| Compound | Case | Method | Remark | Result |
|---|---|---|---|---|
| reaction PhEt* + O* → cyclo[C(CHCH3)CHCHCHCHCH]* + OH* on Mo(110) | PhEt: ethylbenzene | rev-vdW-DF2 | not checked against measurements | energy of reaction with all species adsorbed separately 0.41 eV |
| the reaction CO2* → CO* + O* on Ru(0001) precovered with 9.8 CO per nm² | 1.02 nm² cell | optB88-vdW//rev-vdW-DF2 | not checked against measurements | energy of reaction with all species adsorbed separately -0.56 eV |
| glassy SiO2 of low density | reaction Si-O + HF → Si-F + H-O of one molecule with one Si-O bond, lowest identified by screening such bonds | r2SCAN on r2SCAN+rVV10 geometries | the same calculation in r2SCAN+rVV10 missed its lab check on reaction energies; the glass is a bond-switching model | reaction energy ΔE referenced to the isolated molecule and the bare glass, negative if favorable -0.82 eV |
| clean copper (111) surface | reaction Hf(NMe2)4 → Hf(NMe2)3* + NMe2* (Hf(NMe2)4 = tetrakis(dimethylamido)hafnium) at a full inhibitor layer of thiophene (bound by thiophene → C4H3S* + ½ H2; 4.7 per nm²), less one molecule per cell,, 1.48 nm² supercell | optB88-vdW//r2SCAN+rVV10 | not checked against measurements; a surface atom is drawn up, over an unknown barrier; the inhibitors move aside, over an unknown barrier | reaction energy before product desorption, relative to the separated reactants 0.72 eV |